Q: What does GGA-PBEsol give for Pd interstitial migration in HfO₂ (Pca2₁) (path: the lowest for long-range travel along one line, charge +2) (remark: a rival form or path lies close; not checked against measurements)?
A: The migration volume (positive if pressure raises the barrier) is 5.8 Å³, the slope of the migration barrier with tensile biaxial strain in the (001) plane is -53 meV/% and the slope of the migration barrier with tensile strain under uniaxial stress along [100] is -27 meV/%.